Calculated properties

| Compound | Space group | Functional | Result |
|---|---|---|---|
| Cs2RbAlAs2 | Ibam | r2SCAN+rVV10 shifted to the HSE06 gap | calculated optical absorption onset relative to Eg 0.49 eV; direct optical absorption onset E_onset at 10 μm⁻¹ 2.31 eV; direct-transition absorption coefficient α(589 nm) 8.0 per μm; photovoltaic efficiency limit of a 0.5 μm film from direct optical transitions 18.7 % |
| K4H2S | I41/amd | r2SCAN+rVV10 | mean K Bader volume 24.0 Å^3; mean H Bader volume 22.5 Å^3; mean S Bader volume 45.0 Å^3 |
| EuCrF6 | Fm-3m | r2SCAN+U | mean Bader effective charge QB of Eu 2.34 e; mean Bader effective charge QB of Cr 2.12 e; mean Bader effective charge QB of F -0.74 e |
| Cs6BrCl5 | C2/m | r2SCAN+rVV10 | electron effective mass mn* (density of states) 0.41 m0; electron effective density of states (Nc) at room temperature 6.5e+18 cm^-3; energy of the next conduction band above the lowest one 1.07 eV; effective mass of holes 5.7 m0; mdh* 16 m0; effective density of states in the valence band at room temperature 1.5e+21 cm^-3 |
| W2Fe | No. 140 | r²SCAN | density of states at the Fermi level 0.65 per eV per atom |
| V4O9 | No. 65 | HSE | calculated bandgap 1.87 eV |
| Y2Co2SnSiC | No. 8 | r²SCAN | B0 111 GPa |
| Cs2LiAlP2 | No. 72 | HSE | calculated bandgap 2.24 eV |